DFT results

We ran PBE0-D3(BJ)//ωB97X-D3(BJ) on the gas-phase dissociative ionization e⁻ + MoCpH → MoCp⁺ + H + 2 e⁻ (remark: not checked against measurements; a ground state's spin is unsure) and found that its thermochemical threshold energy at 0 K is 8.78 eV.